DFT results

bixbyite In2O3 (Ia-3), Hf on In's site next to a vacancy of In, charge -1, spin 1/2, on the In site with 6 O at a mean 2.18 Å and the In site with 6 O at a mean 2.19 Å, about C1 symmetry, nucleus: In with 6 O at 2.14 to 2.20 Å, 4.5 Å from the atom with the most spin | r²SCAN on HSE06 geometries (remark: this charge is never the stable one; the isotropic part lacks core polarization) | isotropic ¹¹⁵In hyperfine coupling a -34.2 MHz | axial ¹¹⁵In hyperfine coupling b (A∥ = a + 2b) 1.47 MHz